DFT results

crystal	space group	theory	remark	computed energy gap [eV]
Fe$_{2}$Mn	Immm	DFT (r2SCAN)	not the ground state	0.00
RhCo4	I4/m	DFT (PBEsol)	-	0.00
YBiO4	I41/amd	LDA+U	-	0.57
Sc$_{4}$SbTe$_{3}$	Fmmm	hybrid DFT (HSE06)	-	0.00